Simulation summary

Formula, Space group, Method, ΔE_f [eV per atom]
Rb2CdF6, Fm-3m, LDA, -2.21
ScSeH, P-6m2, HSE06, -1.42
TaAg2Al3, P4mm, MACE-MPA-0 (machine-learned potential), -0.03
ordered Al0.5In0.5Se, Cm, PET-OMAD-S (machine-learned potential), -0.61